Ti2VAg [P42/mmc, no. 131] by HSE06 hybrid DFT -> enthalpy of formation 0.19 eV atom⁻¹
GeSn2Te2Se [C2] by PET-OMat-S (machine-learned potential) -> enthalpy of formation -0.26 eV atom⁻¹